{"compound": "surface of dried amorphous SiO2, with exposed Si atoms under strain and 1.4 free OH per square nanometre", "system": "reacted butanal (inserted into a surface Si-O bond), adsorbed at a surface density of 0.69 × 10¹⁴ per cm²", "method": "r2SCAN on r2SCAN+rVV10 geometries", "remark": "one small patch, and a learned potential made the glass; the surface is metastable, as it has a lower form; other products may be lower", "ΔE_vac (adsorbate-covered minus adsorbate-free surface) [eV]": -0.27}
{"compound": "amorphous Al2O3 with 7.2 OH per nm²", "system": "reacted SiMe2Cl2 (split into C2H6ClSi (on O) and Cl (with no bond to the surface)), coverage 0.90 per nm²", "method": "r2SCAN on r2SCAN+rVV10 geometries", "remark": "one small patch, and a learned potential made the glass; the surface is metastable, as it has a lower form; other products may be lower", "ΔE_vac (adsorbate-covered minus adsorbate-free surface) [eV]": 0.48}
{"compound": "pristine p(2×2)-reconstructed Si(100) with buckled dimers", "system": "intact adsorbed ZrCl4, adsorbed at a surface density of 0.85 × 10¹⁴ per cm²", "method": "r2SCAN on r2SCAN+rVV10 geometries", "remark": "partly dissociated, with a bond stretched by over 18%; at best metastable, as a reacted form is lower", "ΔE_vac (adsorbate-covered minus adsorbate-free surface) [eV]": 0.49}
{"compound": "hydroxylated (-111) surface of monoclinic HfO2 with 2.3 terminal and 2.3 bridging OH groups per nm²", "system": "adsorbed product of the step O-H* + HfCp2Cl2 → O-Hf(C5H5)2Cl* + HCl, adsorbed at a surface density of 0.76 × 10¹⁴ per cm²", "method": "r2SCAN on r2SCAN+rVV10 geometries", "remark": "the product may have lower forms", "ΔE_vac (adsorbate-covered minus adsorbate-free surface) [eV]": -0.73}